Simulation summary

Q: What does r2SCAN meta-GGA give for RuCr3V2Mn2 in Pmmm (remark: doubtful: the cell and its end members may not have kept one structure)?
A: The mixing enthalpy with respect to Pmmm V4Cr3Ru and Pmmm Mn4Cr3Ru is -27.18 meV/atom.